First-principles data

RuFeP<sub>2</sub> [P2<sub>1</sub>/m], biaxially strained by -0.5% in the (001) plane by PBEsol+DMFT => max. long-lived d moment (PM state) 0.288 μ_B, largest instantaneous d-shell moment m<sub>inst</sub> 1.638 μ_B, quasiparticle mass enhancement 1/Z 1.407
NiReS<sub>4</sub> [Cmmm] by PBEsol+DMFT => max. long-lived d moment (PM state) 0.134 μ_B, largest instantaneous d-shell moment m<sub>inst</sub> 1.117 μ_B, quasiparticle mass enhancement 1/Z 1.088
Zr<sub>4</sub>CoGa<sub>3</sub> [Pmm2] by PBEsol+DMFT => max. long-lived d moment (PM state) 0.168 μ_B, largest instantaneous d-shell moment m<sub>inst</sub> 1.483 μ_B, quasiparticle mass enhancement 1/Z 1.074
Zn<sub>7</sub>CuO<sub>8</sub> [P4/mmm], biaxially strained by -1% in the (110) plane by PBEsol+DMFT => max. long-lived d moment (PM state) 0.919 μ_B, largest instantaneous d-shell moment m<sub>inst</sub> 0.961 μ_B
CaCu<sub>2</sub>O<sub>3</sub> [Pmmn], under uniaxial strain of +3% in the [100] direction by PBEsol+DMFT => max. long-lived d moment (PM state) 0.827 μ_B, largest instantaneous d-shell moment m<sub>inst</sub> 0.932 μ_B
KNiO6I [P312] by PBEsol+DMFT => max. long-lived d moment (PM state) 0.054 μ_B, largest instantaneous d-shell moment m<sub>inst</sub> 1.176 μ_B
HNiO<sub>2</sub> [Pmn2<sub>1</sub>] by PBEsol+DMFT => max. long-lived d moment (PM state) 0.777 μ_B, largest instantaneous d-shell moment m<sub>inst</sub> 1.392 μ_B, quasiparticle mass enhancement 1/Z 2.793
RuCuAl4 [C2/m], -3% uniaxial strain along [100] by PBEsol+DMFT => max. long-lived d moment (PM state) 0.043 μ_B, largest instantaneous d-shell moment m<sub>inst</sub> 1.383 μ_B, quasiparticle mass enhancement 1/Z 1.071